Sb₂Po₂Te [P-3m1]
functional: r²SCAN+rVV10
net magnetic moment μ: 0.00 μB/atom

BeZn₄O₅ [Cmc2₁]
functional: DFT (r2SCAN)
net magnetic moment μ: 0.00 μB/atom

SbCN2S2F6 [P-1]
functional: r²SCAN+rVV10
net magnetic moment μ: 0.00 μB/atom

GeSi₂O₆ [C2/c]
functional: DFT (r2SCAN)
net magnetic moment μ: 0.00 μB/atom

WNiRu [Ama2]
functional: DFT (r2SCAN)
net magnetic moment μ: 0.00 μB/atom

Nb₂Ag₂S₅ [Pnma]
functional: DFT (r2SCAN)
net magnetic moment μ: 0.00 μB/atom

CoO [C2/m]
functional: r²SCAN+U
net magnetic moment μ: 0.00 μB/atom

Ni₄Ti₂P₃ [Pm]
functional: r²SCAN+rVV10
net magnetic moment μ: 0.00 μB/atom

Bi₄SnCr₂ [P3m1]
functional: r²SCAN+rVV10
net magnetic moment μ: 0.01 μB/atom

AgAuIn2Te4 [P-42m]
functional: DFT (r2SCAN)
net magnetic moment μ: 0.00 μB/atom

HgFr₂O₂ [P4₂/mnm]
functional: DFT (r2SCAN)
net magnetic moment μ: 0.00 μB/atom

SnNbSe4 [P312]
functional: r²SCAN+rVV10
remark: the magnetic order is undecided
net magnetic moment μ: 0.15 μB/atom

ScMnCdHoO₆ [P-1]
functional: r²SCAN+U
remark: 4f moments left out; the magnetic order is undecided
net magnetic moment μ: 0.15 μB/atom

Hf₃Te₅ [C2/c]
functional: r²SCAN+rVV10
net magnetic moment μ: 0.00 μB/atom

WMnZn₂S₆ [C2]
functional: r²SCAN+rVV10
net magnetic moment μ: 0.00 μB/atom

CeN [Fm-3m]
functional: DFT (r2SCAN)
remark: the magnetic order is undecided
net magnetic moment μ: 0.34 μB/atom

Al₂CoSi₂ [C2/m]
functional: DFT (r2SCAN)
net magnetic moment μ: 0.00 μB/atom

ThBC [P4₁22]
functional: DFT (r2SCAN)
net magnetic moment μ: 0.00 μB/atom

In5Ge3 [I4/mcm]
functional: DFT (r2SCAN)
net magnetic moment μ: 0.00 μB/atom

HfInAg₃O₅ [P4mm]
functional: DFT (r2SCAN)
remark: the magnetic order is undecided
net magnetic moment μ: 0.07 μB/atom

Rb₄NaGeO₃N₂H₃ [C2/c]
functional: DFT (r2SCAN)
net magnetic moment μ: 0.00 μB/atom

In₂Tl₄Se₅ [Pna2₁]
functional: HSE06+D3
net magnetic moment μ: 0.00 μB/atom

LaYGa2O6 [Pmn21]
functional: r²SCAN+rVV10
net magnetic moment μ: 0.00 μB/atom

WV₂O₇ [Cm]
functional: r²SCAN+U
net magnetic moment μ: 0.00 μB/atom